First-principles data

α-GaN, As–P complex (As_N–P_N), charge +1, spin 1/2, about C1 symmetry, nucleus: Ga with 2 N at 1.87 Å, 1 P at 2.23 Å and 1 As at 2.30 Å, 2.3 Å from the atom with the most spin
functional: HSE06 hybrid DFT
remark: the isotropic part lacks core polarization
smallest-magnitude principal value of the ⁶⁹Ga hyperfine tensor: -2.45 MHz
intermediate-magnitude principal value of the ⁶⁹Ga hyperfine tensor: -84.0 MHz
gallium-69 hyperfine parameter along the principal axis of strongest coupling: -88.2 MHz